Compound	Space group	Case	Functional	Result
V5BGe3	P63/mcm	-	MGGAC	density of states N(E) averaged over approximately E_F ± 0.4 eV 0.678 states/eV per atom
PtNb2Te6	C2/m, #12	-	BEEF-vdW	density of states N(E) averaged over approximately E_F ± 0.4 eV 0.341 states/eV per atom
TaWMoP3	P-6m2, #187	substitutional vanadium on the Mo site, site fraction 1/6	hybrid DFT (HSE06)	density of states N(E) averaged over approximately E_F ± 0.4 eV 0.359 states/eV per atom
HfCoSi	Pnma	Bi substituting for Co, 1 in 8	hybrid DFT (HSE06)	density of states N(E) averaged over approximately E_F ± 0.4 eV 0.319 states/eV per atom
Ca8As5P	I-4, #82	neutral As self-interstitial, cell size N_atoms = 28	hybrid DFT (HSE06)	density of states N(E) averaged over approximately E_F ± 0.4 eV 0.148 states/eV per atom
Ca3Pt2Rh2Ge4	Immm, #71	neutral Pt-on-Rh antisite defect, cell size N_atoms = 33	DFT (r2SCAN)	density of states N(E) averaged over approximately E_F ± 0.4 eV 0.380 states/eV per atom
Mn2Al	I4/mmm, #139	-	DFT (PBEsol)	density of states N(E) averaged over approximately E_F ± 0.4 eV 0.799 states/eV per atom
Ni3B	I-42m, #121	-	HISS	density of states N(E) averaged over approximately E_F ± 0.4 eV 0.400 states/eV per atom
PdCu7	Fm-3m, #225	substitutional Ni on the Pd site, site fraction 1/4	DFT (PBEsol)	density of states N(E) averaged over approximately E_F ± 0.4 eV 0.302 states/eV per atom
Ta3NbC4	R-3m, #166	-	DFT (r2SCAN)	density of states N(E) averaged over approximately E_F ± 0.4 eV 0.313 states/eV per atom
TaIr7	Fm-3m, #225	neutral vacancy on the Ir sublattice (next to 10 Ir and 2 Ta), cell size N_atoms = 32	OFR2	density of states N(E) averaged over approximately E_F ± 0.4 eV 0.805 states/eV per atom
V4AlSe8	F-43m, #216	neutral B interstitial, cell size N_atoms = 26	TASK	density of states N(E) averaged over approximately E_F ± 0.4 eV 0.340 states/eV per atom; spin polarization around the Fermi energy 99.16 %; M_tot per cell 17 Bohr magnetons; largest atomic spin magnetic moment 2.376 Bohr magnetons